Q: What does r²SCAN give for the complex of an interstitial N atom and a substitutional S_Ru defect in Ru (ruthenium) in P6_3/mmc, no. 194 (pair at 2.53 Å in a cell of 96 lattice sites, no bridging host atoms, 5 Ru in the first shell of N)?
A: The V_rel(pair) − ΣV_rel(isolated defects) is -0.3 Å^3, the greatest distance moved by a host atom is 0.17 Å, the N Bader charge is -1.02 e, the shortest N-Ru interatomic distance is 1.97 Å, the S Bader charge is -0.47 e and the shortest S-Ru interatomic distance is 2.19 Å.

Task: estimate the r²SCAN result for a pair of substitutional copper (replacing molybdenum) and interstitial oxygen atoms in Mo (molybdenum) in Im-3m, no. 229 (pair at 1.96 Å in a cell of 108 lattice sites, no bridging host atoms, 5 Mo in the first shell of O).
Answer: V_rel(pair) − ΣV_rel(isolated defects) -2.1 Å^3, greatest distance moved by a host atom 0.27 Å, Cu Bader charge -0.22 e, shortest Cu-Mo interatomic distance 2.55 Å, Cu off-site displacement 0.51 Å and O Bader charge -1.25 e